First-principles data

Ir(Me-amd)(CO)2 + O → Ir(CH3NC(CH3)NCH2)(CO)2 + OH in the gas phase, Me-amd: N,N'-dimethylacetamidinate | transition-state theory with Eckart tunneling on r2SCAN-D4//ωB97X-D3(BJ) (remark: not checked against measurements; in ωB97M-V at 300 °C it's limited by collisions, so only an upper bound; overstated, as the saddle lies below the reactants; the pair may be trapped as a complex) | log10 k at 100 °C (high-pressure limit, k in cm³ molecule⁻¹ s⁻¹): -9.2 | log10 k at 200 °C (high-pressure limit, k in cm³ molecule⁻¹ s⁻¹): -9.2 | log10 k at 300 °C (high-pressure limit, k in cm³ molecule⁻¹ s⁻¹): -9.2 | log10 k at 400 °C (high-pressure limit, k in cm³ molecule⁻¹ s⁻¹): -9.1